First-principles data

Formula & Symmetry & Case & Theory & Remark & Result \\
\hline
rhombohedral Cl6 Hg1 Na2 Pb1 & R3 & -0.75% uniaxial strain along [1-100] & r2SCAN meta-GGA & - & lattice constant a 6.989 Å; lattice constant c 18.98 Å; density 4.112 g/cm³; mean distance to the nearest neighbour 2.711 Å; shortest distance from Pb to its first shell of neighbours 2.826 Å; longest distance from Pb to its first shell of neighbours 2.970 Å \\
CoFCl & P21/m & - & r2SCAN+rVV10 & - & net magnetic moment 1.00 μB per atom \\
orthorhombic Si1 Ti2 & Immm & - & r2SCAN meta-GGA & - & electron-phonon coupling constant λ 0.352; electrons' mean free path at 300 K 5.056 nm \\
cubic Ca3 Ga1 O1 & Pm$\bar{3}$m & -1.6% biaxial strain in the (001) plane & DFT (PBEsol) & doubtful: the k-mesh, or the interpolation on it, may be too coarse & energy relative to the unstrained cell 3.643 meV/atom; mean in-plane stress, positive in tension -1.517 GPa \\
tetragonal Cd1 Cu1 O1 S1 & P4/nmm & -1.5% biaxial strain in the (100) plane & r2SCAN meta-GGA & - & lattice constant c 8.823 Å; density 5.854 g/cm³; mean distance to the nearest neighbour 2.294 Å; shortest distance from Cu to its first shell of neighbours 1.918 Å; longest distance from Cu to its first shell of neighbours 1.944 Å; strain normal to the (100) plane 1.005 % \\
Hf3TiIn & Imm2 & +2% uniaxial strain along [100] & DFT (PBEsol) & - & density of states within about 0.2 eV of the Fermi level 1.057 states/eV per atom; energy relative to the unstrained cell 1.209 meV/atom; uniaxial stress, positive in tension 1.101 GPa \\
rhombohedral Hg1 Mg3 Se3 Te1 & R3m & - & r2SCAN meta-GGA & - & highest zone-centre vibration of the computed cell 289.9 cm⁻¹; energy of mixing from HgMg3Se4 and HgMg3Te4 in the P-43m structure 13.17 meV/atom \\
BaMgAsBr & P4/nmm & - & vdW-DF-cx & - & calculated band gap 1.25 eV \\